Simulation summary

crystal; space group; functional; result
BaNi8As4; I4/m; r2SCAN; "barium 5d density of states at the Fermi energy per eV per barium atom 0.33; nickel 3d density of states at the Fermi energy per eV per nickel atom 0.70; arsenic 4s density of states at the Fermi energy per eV per arsenic atom 0.031; arsenic 4p density of states at the Fermi energy per eV per arsenic atom 0.42"
Ni8Ga; I4/mmm; r2SCAN; "nickel 3d density of states at the Fermi energy per eV per nickel atom 0.91; gallium 4s density of states at the Fermi energy per eV per gallium atom 0.077; gallium 4p density of states at the Fermi energy per eV per gallium atom 0.17"
ScTi2Se4; C2/m; r2SCAN; "scandium 3d density of states at the Fermi energy per eV per scandium atom 0.36; titanium 3d density of states at the Fermi energy per eV per titanium atom 0.79; selenium 4p density of states at the Fermi energy per eV per selenium atom 0.040"
NiRh2In3; P-3m1; r2SCAN; "nickel 3d density of states at the Fermi energy per eV per nickel atom 0.73; rhodium 4d density of states at the Fermi energy per eV per rhodium atom 0.66; indium 5s density of states at the Fermi energy per eV per indium atom 0.025; indium 5p density of states at the Fermi energy per eV per indium atom 0.23"
Rh5Ir7; C2/m; r2SCAN; "rhodium 4d density of states at the Fermi energy per eV per rhodium atom 1.10; iridium 5d density of states at the Fermi energy per eV per iridium atom 0.95"
La2HfRh3As4; P-4m2; r2SCAN; "lanthanum 5d density of states at the Fermi energy per eV per lanthanum atom 0.25; lanthanum 4f density of states at the Fermi energy per eV per lanthanum atom 0.047; hafnium 5d density of states at the Fermi energy per eV per hafnium atom 0.40; rhodium 4d density of states at the Fermi energy per eV per rhodium atom 0.36; arsenic 4s density of states at the Fermi energy per eV per arsenic atom 0.031; arsenic 4p density of states at the Fermi energy per eV per arsenic atom 0.13"
Lu2Sc3S6; C2/m; r2SCAN; "lutetium 5d density of states at the Fermi energy per eV per lutetium atom 0.50; lutetium 4f density of states at the Fermi energy per eV per lutetium atom 0.003; scandium 3d density of states at the Fermi energy per eV per scandium atom 0.97; sulfur 3p density of states at the Fermi energy per eV per sulfur atom 0.067"
Ca6Pd3Pt; P21/m; r2SCAN; "calcium 3d density of states at the Fermi energy per eV per calcium atom 0.30; palladium 4d density of states at the Fermi energy per eV per palladium atom 0.071; platinum 5d density of states at the Fermi energy per eV per platinum atom 0.093"
FePtAl2; P4/mmm; r2SCAN; "iron 3d density of states at the Fermi energy per eV per iron atom 0.40; platinum 5d density of states at the Fermi energy per eV per platinum atom 0.19; aluminum 3p density of states at the Fermi energy per eV per aluminum atom 0.18"
BaCu2Zn3; P6/mmm; r2SCAN; "barium 5d density of states at the Fermi energy per eV per barium atom 1.20; copper 3d density of states at the Fermi energy per eV per copper atom 0.11; zinc 3d density of states at the Fermi energy per eV per zinc atom 0.009"
MgAg2ZnGa2; P21/m; r2SCAN; "silver 4d density of states at the Fermi energy per eV per silver atom 0.035; zinc 3d density of states at the Fermi energy per eV per zinc atom 0.008; gallium 4s density of states at the Fermi energy per eV per gallium atom 0.053; gallium 4p density of states at the Fermi energy per eV per gallium atom 0.34"
BiRhTe; P21/c; r2SCAN; "bismuth 6s density of states at the Fermi energy per eV per bismuth atom 0.033; bismuth 6p density of states at the Fermi energy per eV per bismuth atom 0.16; rhodium 4d density of states at the Fermi energy per eV per rhodium atom 0.26; tellurium 5s density of states at the Fermi energy per eV per tellurium atom 0.029; tellurium 5p density of states at the Fermi energy per eV per tellurium atom 0.18"
UPdSb; P63/mmc; r2SCAN; "uranium 6d density of states at the Fermi energy per eV per uranium atom 0.43; uranium 5f density of states at the Fermi energy per eV per uranium atom 0.53; palladium 4d density of states at the Fermi energy per eV per palladium atom 0.13; antimony 5s density of states at the Fermi energy per eV per antimony atom 0.005; antimony 5p density of states at the Fermi energy per eV per antimony atom 0.078"
La5Si3O; I4/mcm; r2SCAN; "lanthanum 5d density of states at the Fermi energy per eV per lanthanum atom 0.98; lanthanum 4f density of states at the Fermi energy per eV per lanthanum atom 0.083; silicon 3p density of states at the Fermi energy per eV per silicon atom 0.13; oxygen 2p density of states at the Fermi energy per eV per oxygen atom 0.061"
TiPt2Cu2; C2/m; r2SCAN; "titanium 3d density of states at the Fermi energy per eV per titanium atom 0.85; platinum 5d density of states at the Fermi energy per eV per platinum atom 0.28; copper 3d density of states at the Fermi energy per eV per copper atom 0.10"
Y3Ni2PtIn3; P-62m; r2SCAN; "yttrium 4d density of states at the Fermi energy per eV per yttrium atom 1.07; nickel 3d density of states at the Fermi energy per eV per nickel atom 0.54; platinum 5d density of states at the Fermi energy per eV per platinum atom 0.31; indium 5s density of states at the Fermi energy per eV per indium atom 0.025; indium 5p density of states at the Fermi energy per eV per indium atom 0.89"
V4Ni2Rh3; C2/m; r2SCAN; "vanadium 3d density of states at the Fermi energy per eV per vanadium atom 1.18; nickel 3d density of states at the Fermi energy per eV per nickel atom 0.54; rhodium 4d density of states at the Fermi energy per eV per rhodium atom 0.49"
Sn3Se2S; Immm; r²SCAN+rVV10; "tin 5s density of states at the Fermi energy per eV per tin atom 0.003; tin 5p density of states at the Fermi energy per eV per tin atom 0.013; selenium 4p density of states at the Fermi energy per eV per selenium atom 0.004; sulfur 3p density of states at the Fermi energy per eV per sulfur atom 0.004"
Ti8MoBi2; C2/m; r2SCAN; "titanium 3d density of states at the Fermi energy per eV per titanium atom 0.69; molybdenum 4d density of states at the Fermi energy per eV per molybdenum atom 0.26; bismuth 6s density of states at the Fermi energy per eV per bismuth atom 0.011; bismuth 6p density of states at the Fermi energy per eV per bismuth atom 0.083"
PdIn; Cmcm; r2SCAN; "palladium 4d density of states at the Fermi energy per eV per palladium atom 0.19; indium 5s density of states at the Fermi energy per eV per indium atom 0.087; indium 5p density of states at the Fermi energy per eV per indium atom 0.32"
Zr2Rh3Ge; P63/mmc; r2SCAN; "zirconium 4d density of states at the Fermi energy per eV per zirconium atom 0.77; rhodium 4d density of states at the Fermi energy per eV per rhodium atom 0.40; germanium 4s density of states at the Fermi energy per eV per germanium atom 0.023; germanium 4p density of states at the Fermi energy per eV per germanium atom 0.35"
Sc5Pd9Si7; P-6; r2SCAN; "scandium 3d density of states at the Fermi energy per eV per scandium atom 0.48; palladium 4d density of states at the Fermi energy per eV per palladium atom 0.13; silicon 3p density of states at the Fermi energy per eV per silicon atom 0.28"
LaMg3Ir2; C2/m; r2SCAN; "lanthanum 5d density of states at the Fermi energy per eV per lanthanum atom 0.47; lanthanum 4f density of states at the Fermi energy per eV per lanthanum atom 0.051; iridium 5d density of states at the Fermi energy per eV per iridium atom 0.34"
Sr3TcN3; R-3; r2SCAN; "strontium 4d density of states at the Fermi energy per eV per strontium atom 0.15; technetium 4d density of states at the Fermi energy per eV per technetium atom 0.28; nitrogen 2p density of states at the Fermi energy per eV per nitrogen atom 0.054"